DFT results

formula	space group	system	method	remark	result
BaNi₂As₂	C2/m	(001) face, 11.7 Å film	DFT-PBE	-	E_vac − E_F 4.1 eV
γ-SnF₂	-	(001) face, 6.1 Å film	DFT-PBEsol	-	γ_surf 0.4 J/m^2
LaPtGe	I4₁md	-	r²SCAN+rVV10	doubtful: it includes the strain energy of another functional's geometry	ΔE_f -1.2 eV per atom
LaFeSi	P4/nmm	(100) surface, 8.1 Å film	revPBE	doubtful: it includes the strain energy of another functional's geometry	γ_surf 1.2 J/m^2
B20 NiSi	P2₁3	-	DFT (LDA)	-	density of states within about 0.2 eV of the Fermi energy 0.331 states/eV per atom
GaAl₄As₅	R3m	(112̄0) face, 4.1 Å film	PBE+D3(BJ)	-	computed direct gap E_g,dir 2.051 eV
InBP₂	R3m	neutral antisite B on the P sublattice (3-fold site), 28-atom cell	DFT-r2SCAN	-	density of states within about 0.4 eV of the Fermi energy 0.147 states/eV per atom
ScTlS₂	P6₃/mmc	Hg on the Tl site, 1 in 8	DFT-r2SCAN	-	length of lattice vector a 3.780 angstrom; unit cell dimension c 14.93 angstrom; average bond length at the dopant site (6 nearest neighbors) 3.192 angstrom; relative change in volume per atom -0.446 %